Computed values

r2SCAN predicts that Au2ZnIn (P2_1/m, #11) has a shortest Au–Zn distance of 2.65 Å and a shortest Au–In distance of 2.80 Å. r2SCAN+U+rVV10 gives Rb2CrBr2Cl2 (Cmce, #64) a shortest Cr–Cl distance of 2.39 Å, a shortest Cr–Br distance of 2.61 Å and a shortest Rb–Cl distance of 3.38 Å. r2SCAN predicts that AuSc4SeS2 (P2/m) has a shortest Sc–S distance of 2.61 Å, a shortest Au–Sc distance of 2.74 Å and a shortest Sc–Se distance of 2.75 Å. r2SCAN predicts that CaYRh2Ga (Imm2, #44) has a shortest Rh–Ga distance of 2.51 Å, a shortest Ca–Rh distance of 2.93 Å and a shortest Y–Rh distance of 2.96 Å. r2SCAN gives Y2Ni5Zn12 (R-3m, #166) a shortest Ni–Zn distance of 2.45 Å, a shortest Ni–Ni bond length of 2.53 Å and a shortest Y–Ni distance of 2.87 Å. r2SCAN predicts that Ti4WC5 (R-3m, #166) has a shortest Ti–C distance of 2.15 Å and a shortest W–C distance of 2.17 Å. r2SCAN gives Mg16MoAl12 (R3m, #160) a shortest Al–Al bond length of 2.59 Å, a shortest Mg–Mo distance of 2.75 Å, a shortest Mg–Al distance of 2.87 Å and a shortest Mg–Mg bond length of 2.97 Å. r2SCAN predicts that Pa6C5H (C2/m) has a shortest Pa–C distance of 2.46 Å and a shortest Pa–H distance of 2.53 Å.